At the DFT-r2SCAN level, a Ga atom (neighbours O at 1.84, 1.86 and 1.91 Å; nearest metal Ga at 3.00 Å; 1.6 Å from the defect) with the most spin in its sphere at an O vacancy (charge +1; the missing O was bonded to 3 Ga; nearest metals Ga at 1.6 Å, Ga at 1.9 Å, Ga at 2.3 Å, Ga at 3.0 Å and Ga at 3.7 Å) in glassy Ga$_{2}$O$_{3}$ (remark: a learned potential made the glass; this form is never the stable one in HSE06) shows an integrated s spin density within the atom's PAW sphere of 0.106 electrons, an atomic p spin population (PAW sphere) of 0.120 electrons and an on-site d spin population (PAW sphere) of 0.008 electrons.

According to LAK on r2SCAN geometries, a Zn atom (neighbours O at 1.87 and 1.89 Å; nearest metal Zn at 2.64 Å; 1.74 Å from the defect) with the most spin in its sphere at an O vacancy (charge +1; the missing O was bonded to 4 Zn; nearest metals Zn at 1.7 Å, Zn at 1.9 Å, Zn at 2.1 Å, Zn at 2.5 Å and Zn at 3.4 Å) in a-Ga-Zn-O (cation ratio Ga:Zn = 1:5) (remark: a learned potential made the glass; this form is never the stable one in HSE06) has an integrated s spin density within the atom's PAW sphere of 0.050 electrons, an atomic p spin population (PAW sphere) of 0.063 electrons and an on-site d spin population (PAW sphere) of 0.014 electrons.

At the LAK on r2SCAN geometries level, a Zn atom (neighbours O at 1.93, 1.95, 1.98 and 2.11 Å; H at 2.21 Å; nearest metal Ga at 2.98 Å; 2.21 Å from the defect) at interstitial H (charge 0; as H on metal; nearest metals Zn at 1.8 Å, Zn at 1.9 Å, Zn at 2.2 Å, Zn at 2.6 Å and Zn at 2.8 Å) in a-Ga-Zn-O (cation ratio Ga:Zn = 1:1) (remark: a learned potential made the glass; the structure isn't a minimum in HSE06; this form is never the stable one in HSE06) shows an integrated s spin density within the atom's PAW sphere of -0.004 electrons, an atomic p spin population (PAW sphere) of -0.003 electrons and an on-site d spin population (PAW sphere) of 0.015 electrons.

According to LAK on r2SCAN geometries, an O atom (neighbours Ga at 1.85 Å (which has 3 O), Zn at 2.11 Å (5 O), Zn at 2.15 Å (5 O), In at 2.30 Å (5 O); 2.78 Å from the defect) at an O vacancy (charge +1; the missing O was bonded to 2 In, 1 Ga and 1 Zn; nearest metals Ga at 1.8 Å, Zn at 1.9 Å, In at 2.7 Å, In at 2.8 Å and Zn at 3.3 Å) in amorphous InGaZnO_x (In/Ga/Zn molar ratio 2/1/2) (remark: a learned potential made the glass; this form is never the stable one in HSE06) has an integrated s spin density within the atom's PAW sphere of 0.004 electrons and an atomic p spin population (PAW sphere) of 0.050 electrons.

At the DFT-r2SCAN level, an O atom (neighbours Ga at 1.82 Å (which has 4 O), Zn at 1.90 Å (4 O), In at 2.10 Å (4 O); 3.04 Å from the defect) at an O vacancy (charge +1; the missing O was bonded to 1 In and 1 Ga; nearest metals Ga at 1.9 Å, In at 1.9 Å, In at 3.2 Å, Zn at 3.5 Å and Zn at 3.9 Å) in low-density a-InGaZnO$_{4}$ (ρ = 4.75 g/cm³) (remark: a learned potential made the glass; this form is never the stable one in HSE06) shows an integrated s spin density within the atom's PAW sphere of 0.004 electrons and an atomic p spin population (PAW sphere) of 0.069 electrons.

According to DFT-r2SCAN, an In atom (neighbours O at 2.16, 2.17, 2.20, 2.24, 2.37 and 2.46 Å; nearest metal In at 3.08 Å; 5.22 Å from the defect) at an O vacancy (charge +1; the missing O was bonded to 2 In and 2 Ga; nearest metals Ga at 1.9 Å, In at 2.0 Å, In at 2.6 Å, Ga at 2.7 Å and Zn at 3.0 Å) in amorphous InGaZnO_x (In/Ga/Zn molar ratio 2/3/1) (remark: a learned potential made the glass; this form is never the stable one in HSE06) has an integrated s spin density within the atom's PAW sphere of 0.001 electrons, an atomic p spin population (PAW sphere) of 0.000 electrons and an on-site d spin population (PAW sphere) of 0.000 electrons.

According to DFT-r2SCAN, an O atom (neighbours Ga at 1.90 Å (which has 3 O), Ga at 1.91 Å (5 O), Zn at 2.09 Å (5 O), In at 2.28 Å (6 O); 2.95 Å from the defect) at an O vacancy (charge +1; the missing O was bonded to 2 Ga and 1 Zn; nearest metals Ga at 1.7 Å, Zn at 2.0 Å, Ga at 2.6 Å, Zn at 3.4 Å and Ga at 3.5 Å) in amorphous InGaZnO_x (In/Ga/Zn molar ratio 1/2/1) (remark: a learned potential made the glass; this form is never the stable one in HSE06) has an integrated s spin density within the atom's PAW sphere of 0.004 electrons and an atomic p spin population (PAW sphere) of 0.037 electrons.

According to HSE06 on r2SCAN geometries, an In atom (neighbours O at 2.16, 2.22, 2.22, 2.25, 2.26 and 2.28 Å; nearest metal Zn at 2.89 Å; 4.84 Å from the defect) at an O vacancy (charge +1; the missing O was bonded to 1 In and 2 Zn; nearest metals Zn at 1.7 Å, Zn at 2.0 Å, In at 2.4 Å, In at 3.4 Å and Zn at 3.6 Å) in a-In-Zn-O (cation ratio In:Zn = 1:1) (remark: a learned potential made the glass; the structure isn't a minimum in HSE06; it may ionize in a larger cell; this form is never the stable one in HSE06) has an integrated s spin density within the atom's PAW sphere of 0.004 electrons, an atomic p spin population (PAW sphere) of 0.001 electrons and an on-site d spin population (PAW sphere) of 0.000 electrons.

At the DFT-r2SCAN level, an In atom (neighbours O at 2.08, 2.10, 2.12 and 2.14 Å; nearest metal Ga at 2.99 Å; 1.84 Å from the defect) at an O vacancy holding one H (charge 0; as H on metal; the missing O was bonded to 3 In and 1 Zn; nearest metals Ga at 1.7 Å, In at 1.8 Å, In at 2.3 Å, Zn at 2.9 Å and In at 3.6 Å) in amorphous In-Ga-Zn oxide (In:Ga:Zn = 2:1:1) (remark: a learned potential made the glass; this form is never the stable one in HSE06) shows an integrated s spin density within the atom's PAW sphere of 0.018 electrons, an atomic p spin population (PAW sphere) of 0.018 electrons and an on-site d spin population (PAW sphere) of 0.010 electrons.

According to LAK on r2SCAN geometries, a Zn atom (neighbours O at 2.02, 2.07, 2.12, 2.12 and 2.15 Å; nearest metal Zn at 3.02 Å; 4.41 Å from the defect) at interstitial H (charge 0; as H on metal; nearest metals Zn at 1.6 Å, Ga at 2.5 Å, Zn at 2.8 Å, Ga at 3.0 Å and In at 3.2 Å) in amorphous InGaZnO_x (In/Ga/Zn molar ratio 1/3/2) (remark: a learned potential made the glass; the structure isn't a minimum in HSE06; this form is never the stable one in HSE06) has an integrated s spin density within the atom's PAW sphere of -0.001 electrons, an atomic p spin population (PAW sphere) of 0.000 electrons and an on-site d spin population (PAW sphere) of 0.003 electrons.

According to DFT-r2SCAN, an In atom (neighbours O at 2.05, 2.09, 2.16, 2.32 and 2.39 Å; nearest metal Zn at 2.77 Å; 2.05 Å from the defect) at an O vacancy (charge +1; the missing O was bonded to 3 In and 1 Zn; nearest metals Zn at 1.9 Å, In at 2.1 Å, In at 2.6 Å, In at 2.6 Å and In at 3.2 Å) in amorphous InGaZnO_x (In/Ga/Zn molar ratio 2/1/3) (remark: a learned potential made the glass; it may ionize in a larger cell; this form is never the stable one in HSE06) has an integrated s spin density within the atom's PAW sphere of 0.040 electrons, an atomic p spin population (PAW sphere) of 0.063 electrons and an on-site d spin population (PAW sphere) of 0.015 electrons.

According to HSE06 on r2SCAN geometries, a Zn atom (neighbours O at 1.87, 1.90 and 1.96 Å; nearest metal In at 2.80 Å; 2.21 Å from the defect) at an O vacancy holding one H (charge 0; as H on metal; the missing O was bonded to 2 Ga and 1 Zn; nearest metals In at 1.9 Å, Zn at 2.2 Å, Ga at 2.7 Å, In at 3.0 Å and Ga at 3.1 Å) in amorphous InGaZnO_x (In/Ga/Zn molar ratio 1/1/2) (remark: a learned potential made the glass; it may ionize in a larger cell; this form is never the stable one in HSE06) has an integrated s spin density within the atom's PAW sphere of 0.013 electrons, an atomic p spin population (PAW sphere) of 0.018 electrons and an on-site d spin population (PAW sphere) of 0.012 electrons.

At the HSE06 on r2SCAN geometries level, an H atom (neighbours Ga at 2.13 Å (which has 4 O), Ga at 2.17 Å (4 O); nearest O at 1.93 and 2.25 Å) with the most spin in its sphere at interstitial H (charge 0; as H on metal; nearest metals Ga at 2.1 Å, Ga at 2.2 Å, Ga at 2.9 Å, Ga at 2.9 Å and In at 3.1 Å) in a-In-Ga-O (cation ratio In:Ga = 1:5) (remark: a learned potential made the glass; the structure isn't a minimum in HSE06; this form is never the stable one in HSE06) shows an integrated s spin density within the atom's PAW sphere of 0.292 electrons.

At the DFT-r2SCAN level, an In atom (neighbours O at 2.12, 2.13, 2.18, 2.19 and 2.29 Å; nearest metal Ga at 3.06 Å; 5.94 Å from the defect) at an O vacancy holding one H (charge 0; as H on metal; the missing O was bonded to 3 In; nearest metals In at 1.9 Å, In at 2.1 Å, Ga at 3.2 Å, In at 3.3 Å and In at 3.5 Å) in a-In-Ga-O (cation ratio In:Ga = 1:1) (remark: a learned potential made the glass; it may ionize in a larger cell; this form is never the stable one in HSE06) shows an integrated s spin density within the atom's PAW sphere of 0.004 electrons, an atomic p spin population (PAW sphere) of 0.000 electrons and an on-site d spin population (PAW sphere) of 0.000 electrons.

According to LAK on r2SCAN geometries, a Zn atom (neighbours O at 1.92, 1.93, 1.98 and 2.16 Å; nearest metal Ga at 2.86 Å; 5.1 Å from the defect) at an O vacancy (charge +1; the missing O was bonded to 1 Ga and 3 Zn; nearest metals Ga at 1.6 Å, Zn at 2.3 Å, Zn at 2.4 Å, Zn at 2.5 Å and Ga at 3.5 Å) in a-Ga-Zn-O (cation ratio Ga:Zn = 1:2) (remark: a learned potential made the glass; this form is never the stable one in HSE06) has an integrated s spin density within the atom's PAW sphere of 0.002 electrons, an atomic p spin population (PAW sphere) of 0.003 electrons and an on-site d spin population (PAW sphere) of 0.003 electrons.

At the DFT-r2SCAN level, an O atom (neighbours Ga at 1.78 Å (which has 3 O), Zn at 1.90 Å (4 O), Zn at 1.97 Å (5 O); 2.91 Å from the defect) at an O vacancy (charge +1; the missing O was bonded to 1 Ga and 3 Zn; nearest metals Ga at 1.8 Å, Zn at 1.9 Å, Zn at 2.1 Å, Zn at 2.6 Å and Zn at 3.3 Å) in amorphous InGaZnO_x (In/Ga/Zn molar ratio 1/3/6) (remark: a learned potential made the glass; this form is never the stable one in HSE06) shows an integrated s spin density within the atom's PAW sphere of 0.004 electrons and an atomic p spin population (PAW sphere) of 0.078 electrons.

At the HSE06 on r2SCAN geometries level, a Zn atom (neighbours O at 1.94, 1.96 and 1.97 Å; nearest metal Zn at 2.69 Å; 2.0 Å from the defect) at an O vacancy (charge +1; the missing O was bonded to 4 Zn; nearest metals Zn at 1.7 Å, Zn at 2.0 Å, Zn at 2.4 Å, Zn at 2.5 Å and Zn at 3.4 Å) in a-In-Zn-O (cation ratio In:Zn = 1:3) (remark: a learned potential made the glass; this form is never the stable one in HSE06) shows an integrated s spin density within the atom's PAW sphere of 0.041 electrons, an atomic p spin population (PAW sphere) of 0.046 electrons and an on-site d spin population (PAW sphere) of 0.008 electrons.

According to DFT-r2SCAN, an In atom (neighbours O at 2.06, 2.09, 2.13, 2.15 and 2.18 Å; nearest metal Ga at 2.88 Å; 4.7 Å from the defect) at an O vacancy holding one H (charge 0; as H on metal; the missing O was bonded to 2 In and 1 Ga; nearest metals In at 1.9 Å, In at 2.0 Å, Ga at 2.7 Å, In at 3.4 Å and In at 3.6 Å) in a-In-Ga-O (cation ratio In:Ga = 2:1) (remark: a learned potential made the glass; it may ionize in a larger cell; this form is never the stable one in HSE06) has an integrated s spin density within the atom's PAW sphere of 0.004 electrons, an atomic p spin population (PAW sphere) of 0.000 electrons and an on-site d spin population (PAW sphere) of 0.001 electrons.